Calculations on the etch step (*O)SiF3 + HCl(g) → *OH + SiClF3(g) (HCl breaking the last Si-O back bond; once the site has reacted with 1 HF) on amorphous SiO2 with a surface F coverage of 4.1 nm⁻² (at the Si that starts bonded to F at 1.56, F at 1.57, F at 1.57 and O at 1.61 Å, whose 1.61 Å bond breaks, 1.45 nm² cell) with transition-state theory on HSE06-D3(BJ)//r²SCAN+rVV10 with a ωB97M-V cluster correction (remark: r2SCAN+rVV10 missed its lab check on barriers; one patch of a glass that a learned potential made; one site of one small amorphous model; the surface is metastable, as it has a lower form) yield a log10 of the rate of crossing the barrier in s⁻¹ (from the gas at 1 Torr, per free site, 25 °C) of -19.2, a log10 of the rate of crossing the barrier in s⁻¹ (from the gas at 1 Torr, per free site, 250 °C) of -10.0, a log10 of the rate of crossing the barrier in s⁻¹ (from the gas at 1 Torr, per free site, 600 °C) of -4.9, a log10 of the rate constant of crossing the barrier in s⁻¹ (from the adsorbed state, 25 °C) of -12.8 and a log10 of the rate constant of crossing the barrier in s⁻¹ (from the adsorbed state, 250 °C) of -2.6.

With transition-state theory on HSE06-D3(BJ)//r²SCAN+rVV10, we obtain for the etch step (*Si)3Si• + HBr(g) → (*Si)3SiBr + H(g) (the dangling bond taking Br from HBr) on Si(111), with one H on each top Si atom (1.15 nm² cell) (remark: this method missed its lab check on barriers; semilocal DFT tends to lower or remove radicals' barriers) a log10 of the rate of crossing the barrier in s⁻¹ (from the gas at 1 Torr, per free site, 25 °C) of 0.6, a log10 of the rate of crossing the barrier in s⁻¹ (from the gas at 1 Torr, per free site, 250 °C) of 2.1, a log10 of the rate of crossing the barrier in s⁻¹ (from the gas at 1 Torr, per free site, 600 °C) of 3.1, a log10 of the rate constant of crossing the barrier in s⁻¹ (from the adsorbed state, 25 °C) of 4.9, a log10 of the rate constant of crossing the barrier in s⁻¹ (from the adsorbed state, 250 °C) of 8.7 and a log10 of the rate constant of crossing the barrier in s⁻¹ (from the adsorbed state, 600 °C) of 10.8.